Simulation summary

Calculations on the B20 manganese monosilicide(0 0 1) surface (P2<sub>1</sub>3, no. 198) (4.5 Å slab) with PBE yield a surface formation energy of 2.0 J m-2.
With PBEsol, we obtain for the silver tantalate(11-20) surface (R-3c, no. 167) (10.9 Å slab) an ionisation energy of 5.7 eV.